| Formula | Space group | Theory | Remark | Total magnetic moment per atom [μB/atom] |
|---|---|---|---|---|
| CrBa3O6 | Cmc2_1, No. 36 | r²SCAN | - | 0.00 |
| Ga3Cu2Ho3 | Cmcm, No. 63 | r²SCAN | 4f moments left out | 0.00 |
| SrNb15C8 | Cm | r²SCAN | - | 0.00 |
| Ir4Sc11 | Fm-3m, No. 225 | r²SCAN | - | 0.00 |
| Nd4PbTe3 | Cmmm, No. 65 | r²SCAN | 4f moments left out | 0.00 |
| HfK4S4 | P4_2/nmc, No. 137 | r2SCAN+rVV10 | - | 0.00 |
| Rb3LaSb2O6 | P-3m1 | HSE | - | 0.00 |
| In2ZnSeS3 | P2/m, No. 10 | r2SCAN+rVV10 | - | 0.00 |
| IrHf15Ge16 | Cm, No. 8 | GGA-PBEsol | - | 0.00 |
| CsGeIO6 | P312, No. 149 | HSE | - | 0.00 |
| InSr3O | Pm-3m, No. 221 | r2SCAN+rVV10 | - | 0.00 |
| Cr5Sr5O14 | R-3m, No. 166 | r2SCAN+U | - | 0.00 |